tetragonal AuNiIr4 (P4/mmm)
functional: PBEsol
energy of formation: 0.16 eV/atom

SrPb5S6 (C2/m)
functional: optPBE-vdW
energy of formation: -0.98 eV/atom